Calculated properties

Q: What does WC give for MgHfO3 (space group P4mm) (remark: doubtful)?
A: The hole eff. mass (directional harmonic avg.) is 1.728 m_0.